DFT results

With HSE06-D3(BJ)//r2SCAN+rVV10, we obtain for a neutral Cd atom on Ga's site in clean GaAs(111)A-2×2 (1.66 nm² cell) (remark: r2SCAN+rVV10 missed its lab check; its electronic state is in doubt) a segregation energy to the first atomic layer from the fifth (negative values favor segregation) of -0.62 eV and a segregation energy, E(atomic layer 3) − E(atomic layer 5) of -0.28 eV.